DFT results

HCOOH(ads) → HCOO(ads) + H(ads) on Ru(10-15) with 0.6 nm⁻² of preadsorbed para-cymene, 1.69 nm² cell, cymene: p-cymene by harmonic transition-state theory on RPBE//rev-vdW-DF2 (remark: the search may have missed a lower arrangement of the layer; any barrier to entering the layer is left out) → log10 of the reaction probability per collision from the gas (300 °C, if the layer doesn't block it) -4.8
HCHO* decomposition to HCO* and H* on the (110) face of molybdenum carrying 2.3 acetylacetonate groups per square nanometer, 1.75 nm² cell, acac: acetylacetonate by harmonic transition-state theory on rev-vdW-DF2 (remark: this method missed its lab check on clean surfaces' barriers; the layer has a lower arrangement that the search missed; any barrier to entering the layer is left out) → log10 of the reaction probability per collision from the gas (300 °C, if the layer doesn't block it) 0.0
RhCl(PF3)2* → Rh(PF3)2* + Cl* on Rh(111) precovered with 15.9 Zn/nm², lateral cell area: 1.57 nm² by harmonic transition-state theory on rev-vdW-DF2 (remark: this method missed its lab check on clean surfaces' barriers; may be too fast, as any rise to the separated fragments isn't counted) → log10 of the reaction probability per collision from the gas (300 °C) 0.0
SiH(CH3)3* decomposition to Si(CH3)3* and H* on the (111) face of iridium carrying 3.1 acetylacetonate groups per square nanometer, 1.61 nm² cell, acac: acetylacetonate by harmonic transition-state theory on RPBE//rev-vdW-DF2 (remark: the layer has a lower arrangement that the search missed; the barrier may be too high, as the path starts above the reactants' lowest state; the layer rearranges into a higher form than its reference, and a lower one may exist; the search may have missed a lower arrangement of the layer; may be too fast, as any rise to the separated fragments isn't counted) → log10 of the reaction probability per collision from the gas (300 °C, if the layer doesn't block it) -36.9
reaction Co(tmeda)Cl2* → Co(CH3N(CH3)CH2CHN(CH3)CH3)Cl2* + H* on Si-terminated CoSi2(111) precovered with 6.1 Co per nm², 1.49 nm² cell, tmeda: tetramethylethylenediamine by harmonic transition-state theory on rev-vdW-DF2 (remark: this method missed its lab check on clean surfaces' barriers; the barrier may be too high, as the path starts above the reactants' lowest state; may be too fast, as any rise to the separated fragments isn't counted) → log10 of the reaction probability per collision from the gas (300 °C) 0.0
SiHCl3(ads) → SiCl3(ads) + H(ads) on Si-terminated PtSi(011), axes b < a < c, at an Pt precoverage of 17.7 nm⁻², lateral cell area: 1.58 nm² by harmonic transition-state theory on r²SCAN+rVV10//rev-vdW-DF2 (remark: the same calculation in rev-vdW-DF2 missed its lab check on clean surfaces' barriers; the saddle is mainly another motion than the bond's breaking; may be too fast, as any rise to the separated fragments isn't counted) → log10 of the reaction probability per collision from the gas (300 °C) 0.0
Si2Cl6* → 2 SiCl3* reaction on the mixed cobalt/silicon-terminated CoSi(100) carrying 2.6 CH2CHCH2 nm⁻², lateral cell area: 1.17 nm² by harmonic transition-state theory on RPBE//rev-vdW-DF2 (remark: may be too fast, as any rise to the separated fragments isn't counted) → log10 of the reaction probability per collision from the gas (300 °C, if the layer doesn't block it) -28.0
the reaction Cu(hfac)(cod)* → Cu(cod)* + hfac* on Al-terminated θ-CuAl2(001) precovered with 21.9 Cu per nm², 1.83 nm² cell, cod: 1,5-cyclooctadiene, hfac: hexafluoroacetylacetonate by harmonic transition-state theory on optB88-vdW//rev-vdW-DF2 (remark: the same calculation in rev-vdW-DF2 missed its lab check on clean surfaces' barriers; the saddle has no imaginary mode on a rigid slab; the surface itself rearranges; counts from the reactant's rearranged layer; the layer is metastable; an earlier saddle may be higher; may be too fast, as any rise to the separated fragments isn't counted) → log10 of the reaction probability per collision from the gas (300 °C) 0.0
dissociation of surface-bound SiI3OCH(CH2N(CH3)2)(CH3) into surface-bound SiI2OCH(CH2N(CH3)2)(CH3) and I on Ni/Si-terminated NiSi(010) (axes b < a < c) by harmonic transition-state theory on rev-vdW-DF2 (remark: this method missed its lab check on barriers; it probably has a faster way to split) → log10 of the reaction probability per collision from the gas (300 °C) 0.0
reaction Mo(PF3)6* → Mo(PF3)5* + PF3* on Si-terminated tetragonal MoSi2(112) precovered with 1.8 PF3 per nm², lateral cell area: 1.65 nm² by harmonic transition-state theory on rev-vdW-DF2 (remark: this method missed its lab check on clean surfaces' barriers; counts from the reactant's rearranged layer; may be too fast, as any rise to the separated fragments isn't counted) → log10 of the reaction probability per collision from the gas (300 °C, if the layer doesn't block it) -10.2